{"formula": "Hg4STe2Se", "sg": "Cm", "xc": "r2SCAN meta-GGA", "highest zone-centre vibration of the computed cell [cm⁻¹]": 214.2, "energy of mixing from Hg4SSe3 and Hg4STe3 in the Cm structure [meV/atom]": 4.883}
{"formula": "Al₂Ni", "sg": "#225", "xc": "HSE06 hybrid DFT", "highest zone-centre vibration of the computed cell [cm⁻¹]": 331.6}